DFT results

DD-RSH-CAM with spin-orbit coupling predicts that CsNa2BP2 (I4/mmm, no. 139) has a calculated DD-RSH-CAM minimum direct gap minus fundamental gap of 0.07 eV.